gas-phase reaction MoCl5 + Si(OH)(NH2)3 → Mo(OSi(NH2)3)Cl4 + HCl, second reactant: a molecular model of a silanol on nitride; surface modeled: silicon nitride
functional: PW6B95-D3(BJ)//ωB97X-D3(BJ)
remark: not checked against measurements
activation enthalpy at 298 K relative to the separated reactants on the doublet surface: -14.4 kJ mol⁻¹